Simulation summary

According to DFT-r2SCAN, CaZn11Al in C2/m has an elastic stiffness constant C$_{11}$ of 130 GPa, an elastic stiffness constant C$_{12}$ of 49.9 GPa, an elastic stiffness constant C$_{13}$ of 52.3 GPa, an elastic stiffness constant C$_{22}$ of 147 GPa, an elastic stiffness constant C$_{23}$ of 55.6 GPa and an elastic stiffness constant C$_{33}$ of 147 GPa. At the DFT-r2SCAN level, CaIr2Al2 in P4/mbm shows a perceptual lightness L* of 78, an a* of -4, a colour coordinate b* of 8 and a C*$_{ab}$ of 8. According to DFT-r2SCAN, Ba2PbCeO6 in R-3 has a number of electrons in occupied 5d states per Ce atom of 1.6, a band center ε_5d − E$_{VBM}$ of occupied Ce states of -2.29 eV, a number of electrons in occupied 4f states per Ce atom of 0.9, a band center ε_4f − E$_{VBM}$ of occupied Ce states of -1.04 eV, a number of electrons in occupied 2p states per O atom of 5.0 and a band center ε_2p − E$_{VBM}$ of occupied O states of -1.42 eV. At the DFT-r2SCAN level, CoCuAs in P4/nmm shows a N(E$_F$) of 0.61 per eV per atom. According to DFT-r2SCAN, EuLuS2 in R-3m has a formation energy of -2.3 eV per atom. According to DFT-r2SCAN, TaVSn in Cmcm has a minimum Ta–V interatomic distance of 2.82 angstrom and a minimum V–Sn interatomic distance of 2.85 angstrom. At the DFT-r2SCAN level, monoclinic lithium strontium plutonium nitride (Li2Sr2PuN4) in C2/m shows a minimum Li–N interatomic distance of 1.94 angstrom, a minimum Pu–N interatomic distance of 2.11 angstrom and a minimum Sr–N interatomic distance of 2.71 angstrom. At the DFT-r2SCAN level, Ni$_3$SnS$_4$ in C2 shows a size of the spin moment per nickel atom with spin-orbit interaction included of 0.84 μB. At the r2SCAN+rVV10 level, RbZnCl$_3$ in Cmc2$_1$ shows a conduction-band density-of-states effective mass of 0.43 mₑ, a conduction band effective density of states N$_c$ at 300 K of 7e+18 cm^-3, an energy of the next conduction band above the lowest one of 1.07 eV, an effective hole mass of 2.2 mₑ, a DOS effective mass m*$_{DOS}$ (holes) of 4.4 mₑ and an effective density of states for holes at T = 300 K of 2.3e+20 cm^-3. At the DFT-r2SCAN level, PdAuAl in P$\bar{1}$ shows an ε″ (interband, 3 eV) of 10 and an ε″ (interband, 5 eV) of 6.3. According to r2SCAN+rVV10, La$_8$P$_3$NTe$_4$ in R$\bar{3}$m has a N(E$_F$) of 0.40 per eV per atom. According to r2SCAN+rVV10, PaGeSe$_3$ in Pmc2$_1$ has a minimum Ge–Se interatomic distance of 2.50 angstrom and a minimum Pa–Se interatomic distance of 2.87 angstrom. At the DFT-r2SCAN level, MgPd$_4$GaAl$_2$ in R$\bar{3}$m shows a σ$_{abs}$/V for a small spherical nanoparticle in water at λ = 400–700 nm of 36 μm²/μm³ and a σ$_{abs}$/V for a small spherical nanoparticle in water at λ = 700–1350 nm of 1.2 μm²/μm³. At the DFT-r2SCAN level, MgRhAl3 in Pnma shows an ε″ (interband, 3 eV) of 12 and an ε″ (interband, 5 eV) of 6.1. At the DFT-r2SCAN level, CoPd8Zn2 in C2/m shows a mean Bader effective charge Q$_B$ of Co of 0.58 e, a mean Bader effective charge Q$_B$ of Pd of -0.21 e and a mean Bader effective charge Q$_B$ of Zn of 0.54 e. At the r2SCAN+rVV10 level, Ba$_4$AcS$_5$ in I4/m shows a minimum Ac–S interatomic distance of 3.03 angstrom and a minimum Ba–S interatomic distance of 3.15 angstrom.